r²SCAN+rVV10 predicts that an orthorhombic V2WSi6(001) slab in C222, #21 (thickness t = 19.1 Å) has a work function of 4.25 eV.